First-principles data

When C40 chromium disilicide (+1.5% biaxial strain parallel to (0001), zero out-of-plane strain) is calculated with HSE06, the computed band gap is 1.38 eV. Experiment gives unstrained CrSi2 (P6222) a band gap of 0.34 eV (300 K, bulk sample).
We ran SevenNet-0 (machine-learned potential) on Mg2Zn3Se3Te2 in R3m (remark: without LO-TO splitting) and found that its highest Γ-point phonon frequency is 309 cm⁻¹.
When Ge<sub>7</sub>C in P-43m ((111) in-plane biaxial strain of -1.6%) is calculated with GFN1-xTB (tight binding), the electronic DOS in a window of about ±0.2 eV centered on the Fermi energy is 0.098 states/eV per atom, the E<sub>strained</sub> − E<sub>unstrained</sub> is 5.174 meV/atom and the mean in-plane stress σ<sub>∥</sub> (positive = tensile) is -2.453 GPa.
We ran r2SCAN on IrFeTaTi in F-43m and found that its calculated density is 13.29 g/cm^3, its average nearest-neighbor distance ⟨d<sub>NN</sub>⟩ is 2.684 angstrom, its lattice constant a is 6.199 angstrom and its average distance from the Ir site to its 8 nearest neighbors is 2.684 angstrom.
We ran PET-OMat-S (machine-learned potential) on Na3InCl6 in R3 and found that its G<sub>H</sub> is 8.35 GPa, its Young's modulus (Voigt–Reuss–Hill average) is 22.10 GPa, its stiffness matrix element C11 is 33.04 GPa, its stiffness matrix element C12 is 17.06 GPa, its stiffness matrix element C13 is 14.56 GPa and its stiffness matrix element C33 is 30.40 GPa.
When B<sub>4</sub>N<sub>2</sub>PSb in Cm is calculated with HSE06, the computed band gap is 0.00 eV.
When Ni<sub>4</sub>Fe<sub>3</sub>Si in I4/mmm is calculated with optB86b-vdW, the magnetic moment per atom is 1.10 μB/atom.
When GaSb2Se in R3m is calculated with SevenNet-l3i5 (machine-learned potential), the relative total energy (C2/m phase taken as zero) is 74.52 meV/atom.
We ran AM05 on AlCsTe<sub>2</sub> in C2/c and found that its computed band gap is 2.08 eV.
We ran MACE-MPA-0 (machine-learned potential) on Sr2SnMg2Se5 in I4mm and found that its ΔE<sub>f</sub> is -1.32 eV/atom.
When sanmartinite (zinc tungstate) ((010) in-plane biaxial strain of -2%) is calculated with PBEsol, the computed band gap is 2.65 eV.
We ran HSE06 on AlCo<sub>2</sub>Ta<sub>2</sub>As in Pmm2 and found that its computed band gap is 0.74 eV.